Crystal, Case, Functional, Result
gaseous WHCl5, -, PBE0-D3(BJ), "dipole moment 0.79 D; orbital energy of the HOMO -8.56 eV; computed HOMO/LUMO gap, ΔE_H-L 3.87 eV; ZPE correction to the electronic energy 40.6 kJ/mol; standard-state entropy at 298 K 416 J/(mol K); calculated harmonic wavenumber of the strongest IR absorption band 384 cm-1"
gaseous NbH((CH3)3CN)(N(CH3)2)2, -, ωB97X-D3(BJ), dipole moment 2.54 D
gaseous GeBr3I, name: tribromoiodogermane, ωB97M-V without VV10//ωB97X-D3(BJ), dipole moment 0.63 D
gaseous AlHMe2, name: hydridodimethylaluminium (DMAH), ωB97M-V without VV10//ωB97X-D3(BJ), dipole moment 0.64 D